According to harmonic transition-state theory on r²SCAN+rVV10//rev-vdW-DF2, the reaction MoHCp2* → MoH(Cp)* + (Cp)* on Mo(111) (remark: the same calculation in rev-vdW-DF2 missed its lab check on barriers; an adsorbate's ring lies on the surface, and has nearly left its metal) has a log₁₀ of the forward rate constant kf (s⁻¹) at 200 °C of 9.9, a log₁₀ of the forward rate constant kf (s⁻¹) at 300 °C of 10.4 and a log₁₀ of the forward rate constant kf (s⁻¹) at 400 °C of 10.8.

According to DD-PBE0 on r²SCAN geometries, an extra Ag atom in amorphous Al2O3 (charge +2, Fermi level at mid-gap, mean over cells' lowest sites) (remark: not checked against measurements; a learned potential made the glass; the glass settled further in some cells) has a solution energy relative to a free Ag atom of 0.76 eV.

At the PBEsol on r²SCAN geometries level, Bi dissolved in cubic W (tungsten) [Im-3m, no. 229] (remark: the same calculation in r2SCAN missed its lab check on differences between solutes) shows an equilibrium vacancy-mechanism diffusion activation energy Q, measured from its lowest-energy site of 4.59 eV.

According to r²SCAN, the recoil ejection of SiF2 from the surface of α-cristobalite SiO2(101) with 4.9 F per nm², then modified (O replaced by 2 F: 0.6 per nm²) (whole SiF2 group kicked along the outward surface normal, 2 Si–O bonds to the surface, group's Si atom 1.00 Å below the topmost atom, 1.63 nm² cell, 0 K) has an average Si-O bond length to the surface before the kick of 1.60 Å, a pre-kick mean Si-F bond length in the group of 1.58 Å, an initial net Bader charge of the group of 1.61 e, a Bader charge on the kicked Si atom before the kick of 3.26 e and an avg. Bader charge (bonded O neighbors, pre-kick) of -1.62 e.

According to r²SCAN, dissolved Ir in Zr [P63/mmc] (remark: this method missed its lab check on differences between solutes) has an equilibrium vacancy-mechanism diffusion activation energy Q, measured from its lowest-energy site of 3.07 eV.

According to rev-vdW-DF2, the band of the Si-H stretch of SiH bonded to three Si (2 modes per cell) at the reacting site after the step B2H6(g) → BH3* + BH3(g) (at two neighbouring top atoms (bare Si and bare Si)) on otherwise H-covered Si(111) (1.2 nm² cell) (remark: the product may have lower forms) has a harmonic vibrational frequency (intensity-weighted average) of 2098 1/cm.

At the HSE06 on r²SCAN geometries level, a hydroxyl's O at interstitial H (charge +1) in amorphous form of In2O3 (remark: such values missed their lab check; a learned potential made the glass; some sites aren't minima in HSE06; some sites include a lasting rearrangement of the glass) shows a ¹⁷O NMR quadrupolar coupling magnitude abs(C_Q), averaged over 29 sites of 5.20 MHz, a ¹⁷O NMR quadrupolar coupling magnitude abs(C_Q), lowest of 29 sites of 2.82 MHz, a 29-site maximum of the magnitude of C_Q = eQV_zz/h for O-17 of 6.74 MHz, a variability (1 SD) in the magnitude of the ¹⁷O QCC (C_Q) across 29 sites of 0.92 MHz, a size of the quadrupole coupling C_Q of ¹⁷O, mean over the 6 sites where it's bonded to 2 In of 5.40 MHz and a size of the quadrupole coupling C_Q of ¹⁷O, mean over the 22 sites where it's bonded to 3 In of 5.17 MHz.

According to r²SCAN+rVV10, the band of the O-H stretch of hydrogen-bonded OH bonded to two Zr (the higher in wavenumber of 2 such; 2 modes per cell) at the reacting site after the step O-H* + SiMe3(NMe2) → O-SiMe3* + HNMe2 on hydroxylated (001)-oriented monoclinic ZrO2 surface with 7.5 × 10¹⁴ bridging OH/cm² (1.1 nm² surface cell) (remark: such values missed their lab check in r2SCAN+rVV10; the product may have lower forms) has a harmonic vibrational frequency (intensity-weighted average) of 3434 1/cm and a harmonic wavenumber after deuteration (H → D) of 2500 1/cm.

At the PBEsol on HSE06 geometries level, Ru on Al's site in alpha-Al2O3 [R-3c] (charge +1, spin 1, about C1 symmetry, nucleus: O with 3 Al at 1.87 to 2.01 Å and 1 Ru at 1.93 Å, 1.93 Å from the atom with the most spin) shows a Fermi contact hyperfine coupling a_iso of ¹⁷O of -1.62 MHz, an anisotropic ¹⁷O hyperfine coupling constant b (A∥ = a + 2b) of -5.93 MHz, a ¹⁷O NQCC of -3.05 MHz and a local spin population from Voronoi analysis of 0.123 electrons.

At the r²SCAN level, an In atom (with a share of the trapped electrons; neighbours O at 2.13, 2.21, 2.41 and 2.52 Å; nearest metal In at 2.87 Å; 5.37 Å from the defect) at interstitial H (charge -1; as a hydroxyl; nearest metals Ga at 2.3 Å, Zn at 2.6 Å, In at 2.7 Å, Ga at 2.7 Å and Ga at 3.0 Å) in amorphous 3:2:1 indium-gallium-zinc oxide (remark: a learned potential made the glass; it may ionize in a larger cell; metals trap two of the electrons, and in HSE06 such forms are almost never as stable as charge +1) shows a change in atomic-sphere s occupancy Δns (same atom, with the defect minus without) of 0.15.

At the rev-vdW-DF2 level, Zn on B's site beside an adatom of H in free-standing monolayer h-BN (remark: such values missed their lab check) shows a trap level Et − Ev (0/-) of 3.35 eV, an ε(0/-1) vs. vacuum of -2.63 eV, a trap level Et − Ev (-/2-) of 5.18 eV and an ε(-1/-2) vs. vacuum of -0.79 eV.

According to RPBE, S diffusion along the coincidence interface of Ir(111) with N-terminated wurtzite AlN(000-1) (periodic interface cell with 4:3 surface cells, 30° between the lattices, AlN strain 1% × 1%) (remark: the same calculation in r2SCAN missed its lab check; an idealized interface) has an E_segr vs the solute in its ground-state site in bulk Ir (<0 = bound) of -2.16 eV.